Simulation summary

LaFe2Ga2C [P4/mmm] by DFT (r2SCAN) → theoretical band gap 0.0 eV
C15H13BrO3S [P21] by r2SCAN+rVV10 → electron effective mass along the a axis 2.3 m₀, electron effective mass me* along the b direction 11 m₀
MoV2O8 [Cmm2] by r2SCAN+rVV10 → energy separation ΔE to the next valence band 0.00 eV
Pt2Sc6S [P21/c] by DFT (r2SCAN) → V/N 21 Å^3/atom
LiBrF6 [C2/m] by hybrid DFT (HSE06) → theoretical band gap 4.7 eV
Tl2ZrAs2O8 [P-3] by r2SCAN shifted to the HSE06 gap → E_onset (direct absorption, α = 1/μm) 5.00 eV, theoretical offset of the absorption onset above the band gap 0.06 eV, E_onset (direct absorption, α = 10/μm) 5.18 eV, coefficient of direct absorption for 589 nm light 0.00 per μm, η_max of an ideal 0.5 μm thick solar cell (direct transitions only) 0.0 %
C16H18Br2N2Zn [P21/m] by r2SCAN+rVV10 → dNN(H–C) 1.08 Å, dNN(N–C) 1.29 Å, nearest-neighbour C–C distance 1.38 Å, dNN(N–Zn) 2.03 Å, dNN(Zn–Br) 2.33 Å
Sr3Cr2O8 [P1] by r2SCAN+U → 3d orbital population per Cr atom (occupied states) 3.9, barycentre of the filled part of the Cr 3d band referenced to the valence band edge Ev -5.12 eV, 2p orbital population per O atom (occupied states) 5.0, barycentre of the filled part of the O 2p band referenced to the valence band edge Ev -4.12 eV